Simulation summary

* tetragonal ordered Hf₀.₅Zr₀.₅Ga(100) surface (I4̄m2), 9.6 Å film: r2SCAN+rVV10 electron work function 4.03 eV
* trigonal NbHfCN(112̄0) surface (P3m1), 4.7 Å film: PBEsol electronic density of states near the Fermi level (within about 0.2 eV) 0.696 states/eV per atom
* tetragonal potassium borohydride (KBH₄) (P4₂/nmc), (001) face, 6.5 Å film: HISS theoretical band gap 7.48 eV
* Zn25Fe2Se27 (I-4m2), middle pair: PBEsol (remark: doubtful) theoretical largest energy gap near the Fermi level 0.510 eV
* tetragonal Ir₅Mo₄V(101) surface (P4/mmm), 10.8 Å film: r2SCAN electronic density of states near the Fermi level (within about 0.2 eV) 0.845 states/eV per atom
* CuCrO2 (C2/m), neutral H interstitial, 32-atom cell: r2SCAN-L total spin moment ms of the cell 1 Bohr magnetons, maximum atom-resolved spin moment 2.725 Bohr magnetons
* tetragonal ZnPtRhHf (I4̄m2), substitutional Au on the Pt site, 1 in 8: rMS-RPBEl electronic density of states near the Fermi level (within about 0.4 eV) 0.309 states/eV per atom
* rhombohedral MoFeMn₂O₆ (R3), substitutional Cl on the O site (site 1 of 2), 1 in 24: vdW-DF-cx (remark: doubtful) electronic density of states near the Fermi level (within about 0.4 eV) 0.589 states/eV per atom, spin polarization near the Fermi level -36.42 %, total spin moment ms of the cell 40.35 Bohr magnetons, maximum atom-resolved spin moment 3.893 Bohr magnetons
* Zn₅Au₂Co, (100)-oriented slab, about 8 Å thick (on the ordered crystal's own axes): r2SCAN electron work function 4.41 eV
* monoclinic In₄Cu₄Pb₅Mg (C2/m): r2SCAN electronic density of states near the Fermi level (within about 0.4 eV) 0.367 states/eV per atom
* tetragonal Fe₄ZrSi₂(001) surface (P4₂/mnm), 5.5 Å film: HSE06 electronic density of states near the Fermi level (within about 0.2 eV) 0.337 states/eV per atom, spin polarization near the Fermi level -10.69 %, maximum atom-resolved spin moment 3.096 Bohr magnetons
* monoclinic silica (SiO₂) (P2₁/c): HSE06 ΔHf -2.91 eV per atom; vs experiment: SiO2 (phase not stated): formation enthalpy = -910.9 kJ/mol (298 K)
* 1T-VSe2 (P-3m1), Nb substituting for V, 1 in 9: r2SCAN (remark: doubtful: it includes the strain energy of another functional's geometry) energy of substitution -0.48 eV
* Ti5Mo (P-1), (001) surface, 19.8 Å film: LDA (remark: doubtful: it includes the strain energy of another functional's geometry) surface energy per unit area 1.98 J/m²
* tetragonal GaPt₂Mg (I4/mmm), substitutional Li on the Mg site, 1 in 8: PET-OMat-S (machine-learned potential) energy of substitution -0.10 eV
* NbRh2Al, (110) film, about 8 Å thick, with Ga for the outermost Al: optB88-vdW electronic density of states near the Fermi level (within about 0.2 eV) 0.870 states/eV per atom